Within PBE0-D3(BJ)//ωB97X-D3(BJ), the vapor-phase conversion of SiCl$_{4}$ and SiH(CH$_{3}$)$_{3}$ into SiHCl$_{3}$ and SiCl(CH$_{3}$)$_{3}$ by exchange of ligands (remark: not checked against measurements) is found to have a ΔH of reaction at 298 K of -27.8 kJ mol⁻¹.
the gas-phase ligand exchange Mo(CH2CHCH2)Cp(CO)2 + SiH2Cl2 → MoCpCl(CO)2 + SiH2ClCH2CHCH2 was studied in PBE0-D3(BJ)//ωB97X-D3(BJ) (remark: not checked against measurements), where its ΔH of reaction at 298 K equals 109.7 kJ mol⁻¹.
the gas-phase reaction SbH2(SiMe3) → SbH + SiHMe3 was studied in PBE0-D3(BJ) (remark: not checked against measurements), where its enthalpy change of the reaction at 298 K equals 131.8 kJ mol⁻¹ and its ΔS of reaction at T = 298 K and p = 1 bar equals 127 J/(mol K).
Within optB88-vdW//PBE0-D3(BJ), the gas-phase reaction SiHF3 → SiF2 + HF (remark: not checked against measurements) is found to have a molar reaction enthalpy at 298 K of 274.0 kJ mol⁻¹.
the gas-phase reaction La(OiPr)3 → La(OH)(OiPr)2 + propene was studied in PBE0-D3(BJ) (remark: not checked against measurements), where its enthalpy change of the reaction at 298 K equals 75.8 kJ mol⁻¹ and its ΔS of reaction at T = 298 K and p = 1 bar equals 183 J/(mol K).
the gas-phase reaction Zr(OMe)3(OEt) → Zr(OH)(OMe)3 + C2H4 was studied in ωB97M(2)//PBE0-D3(BJ) (remark: not checked against measurements), where its enthalpy change of the reaction at 298 K equals 64.3 kJ mol⁻¹.
Within ωB97M(2)//PBE0-D3(BJ), the gas-phase reaction TiCp(OMe)3 + H2O → TiCp(OH)(OMe)2 + MeOH (remark: not checked against measurements) is found to have an enthalpy change of the reaction at 298 K of 11.8 kJ mol⁻¹.
the gas-phase reaction RhHBr2 → RhBr + HBr was studied in ωB97M(2)//PBE0-D3(BJ) (remark: not checked against measurements; a ground state's spin is unsure; spin-orbit coupling is treated only roughly), where its enthalpy change of the reaction at 298 K equals 135.2 kJ mol⁻¹.
Within rev-vdW-DF2//PBE0-D3(BJ), the gas-phase reaction CH3CH(CH3)NCHCHNH → CH3CHCH2 + NHCHCHNH (remark: not checked against measurements) is found to have a molar reaction enthalpy at 298 K of 95.3 kJ mol⁻¹.
Within ωB97M-V//ωB97X-D3(BJ), the vapor-phase conversion of In(CH$_{3}$)$_{3}$ and SiH(CH$_{3}$)$_{3}$ into InH(CH$_{3}$)$_{2}$ and Si(CH$_{3}$)$_{4}$ by exchange of ligands (remark: not checked against measurements) is found to have a ΔH of reaction at 298 K of -28.5 kJ mol⁻¹, a molar Gibbs energy change on reaction at 100 °C and a pressure of 1 bar of -19.2 kJ mol⁻¹, a molar Gibbs energy change on reaction at 200 °C and a pressure of 1 bar of -17.5 kJ mol⁻¹, a molar Gibbs energy change on reaction at 300 °C and a pressure of 1 bar of -15.9 kJ mol⁻¹ and a molar Gibbs energy change on reaction at 400 °C and a pressure of 1 bar of -14.4 kJ mol⁻¹.
the gas-phase reaction cyclo[CH2CH2CH2CH2CHCH] → chd + H2 (chd: 1,3-cyclohexadiene) was studied in ωB97M-V//PBE0-D3(BJ) (remark: not checked against measurements), where its molar reaction enthalpy at 298 K equals 118.2 kJ mol⁻¹.
Within PW6B95-D3(BJ)//ωB97X-D3(BJ), the gas-phase ligand exchange Al(CH3)2Cl + Zn(C2H5)2 → Al(C2H5)(CH3)2 + Zn(C2H5)Cl (remark: not checked against measurements) is found to have a ΔH of reaction at 298 K of 10.4 kJ mol⁻¹.
the gas-phase reaction Zr(OMe)4 → ZrH(OMe)3 + HCHO was studied in ωB97M(2)//PBE0-D3(BJ) (remark: not checked against measurements), where its enthalpy change of the reaction at 298 K equals 250.2 kJ mol⁻¹.
Within optB88-vdW//PBE0-D3(BJ), the gas-phase reaction (CH3)2NNH2 → CH3NCH2 + NH3 (remark: not checked against measurements) is found to have a molar reaction enthalpy at 298 K of -43.9 kJ mol⁻¹.
the gas-phase reaction Ir(CH$_{2}$CHCH$_{2}$)(CO)$_{3}$ + HCOOH → Ir(HCOO)(CO)$_{3}$ + CH$_{3}$CHCH$_{2}$ was studied in r²SCAN-D4//ωB97X-D3(BJ) (remark: the same calculation in ωB97M-V missed its lab check on transition metals' reaction enthalpies), where its ΔH of reaction at 298 K equals -17.0 kJ mol⁻¹.
the gas-phase reaction La(iPr-amd)3 + H2O → La(OH)(iPr-amd)2 + HiPr-amd (iPr-amd: N,N'-diisopropylacetamidinato) was studied in ωB97M-V//PBE0-D3(BJ) (remark: not checked against measurements), where its enthalpy change of the reaction at 298 K equals 26.9 kJ mol⁻¹, its Gibbs free energy change of the reaction at 298 K and 1 bar equals 2 kJ mol⁻¹, its Gibbs free energy change of the reaction at 500 K and 1 bar equals -16 kJ mol⁻¹ and its Gibbs free energy change of the reaction at 700 K and 1 bar equals -34 kJ mol⁻¹.
the gas-phase reaction ZnMe(NiPr2) → ZnHMe + iPrN=CMe2 was studied in r²SCAN-D4//PBE0-D3(BJ) (remark: not checked against measurements), where its enthalpy change of the reaction at 298 K equals 93.9 kJ mol⁻¹.
the gas-phase reaction SnCl3(NHEt) → SnCl3(NH2) + C2H4 was studied in ωB97M(2)//PBE0-D3(BJ) (remark: not checked against measurements), where its enthalpy change of the reaction at 298 K equals 71.3 kJ mol⁻¹.
the vapor-phase conversion of BBr$_{3}$ and AlH$_{3}$ into BHBr$_{2}$ and AlH$_{2}$Br by exchange of ligands was studied in CCSD(T)//ωB97X-D3(BJ) (remark: not checked against measurements), where its ΔH of reaction at 298 K equals -100.3 kJ mol⁻¹.
Within PBE0-D3(BJ), the gas-phase reaction MoHCl4 → MoCl3 + HCl (remark: not checked against measurements) is found to have an enthalpy change of the reaction at 298 K of 35.5 kJ mol⁻¹ and a ΔS of reaction at T = 298 K and p = 1 bar of 142 J/(mol K).
the gas-phase reaction Ti(NMe2)4 + H2S → Ti(NMe2)3(SH) + HNMe2 was studied in r²SCAN-D4//PBE0-D3(BJ) (remark: not checked against measurements), where its enthalpy change of the reaction at 298 K equals -38.5 kJ mol⁻¹.
the gas-phase reaction W(C6H6)2 → W(C6H6) + C6H6 was studied in r²SCAN-D4//PBE0-D3(BJ) (remark: not checked against measurements; a ground state's spin is unsure), where its molar reaction enthalpy at 298 K equals 385.3 kJ mol⁻¹.
Within ωB97M-V//PBE0-D3(BJ), the gas-phase reaction Zn(NMe2)2 + NH3 → Zn(NH2)(NMe2) + HNMe2 (remark: not checked against measurements) is found to have an enthalpy change of the reaction at 298 K of -8.7 kJ mol⁻¹, a Gibbs free energy change of the reaction at 298 K and 1 bar of -18 kJ mol⁻¹, a Gibbs free energy change of the reaction at 500 K and 1 bar of -27 kJ mol⁻¹ and a Gibbs free energy change of the reaction at 700 K and 1 bar of -36 kJ mol⁻¹.
the gas-phase reaction Ga(iPr)3 + HF → Ga(iPr)2F + C3H8 was studied in PBE0-D3(BJ), where its enthalpy change of the reaction at 298 K equals -130.3 kJ mol⁻¹ and its ΔS of reaction at T = 298 K and p = 1 bar equals 33 J/(mol K).